At the r²SCAN level, an ordinary Si-Si bond with an additional hydrogen atom close to the interface between SiO2 and fully relaxed Si0.5Ge0.5(001) (0.7 Å from interface 2 on the Si0.5Ge0.5 side) (remark: one site in one model; not checked against measurements) shows a hydrogen binding energy relative to the interstitial 8.6 Å inside Si0.5Ge0.5, with the Fermi level at the valence band maximum of Si0.5Ge0.5 (positive if bound) of 0.56 eV and a H binding energy, interstitial reference 8.6 Å into the Si0.5Ge0.5 (positive = bound), EF at the Si0.5Ge0.5 midgap of 0.33 eV.